Formula & Space group & System & Method & Average volume per atom [Å^3/atom] \\
\hline
Sn$_{2}$PbCaF$_{4}$I$_{4}$ & No. 99 & 2 + 2 superlattice & rev-vdW-DF2 & 25 \\
Ba$_{2}$Sb & No. 139 & - & WC & 41 \\
Cs2TlInCl6 & R3m & 2 + 2 superlattice & PET-OMAD-S (machine-learned potential) & 33 \\
ordered Mo$_{0.5}$W$_{0.5}$N & No. 156 & 4 + 4 superlattice & r2SCAN & 10 \\
AlVScAs & No. 31 & - & PBEsol & 16 \\
BiSnNi$_{2}$ & No. 187 & 3 + 3 superlattice & optB88-vdW & 19 \\
PtAg & No. 123 & 1 + 1 superlattice & PBEsol & 16 \\
NiCoSi$_{2}$Ge$_{2}$ & No. 160 & 4 + 4 superlattice & MACE-MPA-0 (machine-learned potential) & 14 \\
TiZrN & No. 31 & - & vdW-DF-cx & 14 \\
W3Re & P42/mmc & - & PBE & 16 \\
PbSnF2I2 & P4mm & - & LDA & 24 \\
ordered K$_{2}$AgAs$_{0.5}$P$_{0.5}$ & No. 38 & 1 + 1 superlattice & PET-OMAD-S (machine-learned potential) & 28 \\
TiCuNiAl & P4mm & - & WC & 13 \\
ordered Sn$_{0.25}$Si$_{0.5}$Ge$_{0.25}$O$_{2}$ & No. 115 & 1 + 1 superlattice & rigid-ion Morse (force field) & 21 \\
ordered Hg$_{0.5}$Zn$_{0.5}$Te$_{0.25}$S$_{0.25}$Se$_{0.5}$ & No. 160 & 1 + 1 superlattice & PBEsol & 26 \\
VScSiGe & No. 6 & 1 + 1 superlattice & WC & 16 \\